Calculated properties

Ga3AlP4 [P-43m], Ta on Ga's site, an ordered alloy / HSE06 hybrid DFT / distance from the Ta atom to its nearest neighbour, P (charge +2) 2.38 Å / displacement of the Ta atom from the lattice site (charge +2) 0.03 Å / distance from the Ta atom to its nearest neighbour, P (charge +1) 2.41 Å / displacement of the Ta atom from the lattice site (charge +1) 0.02 Å / distance from the Ta atom to its nearest neighbour, P (charge 0) 2.43 Å / displacement of the Ta atom from the lattice site (charge 0) 0.01 Å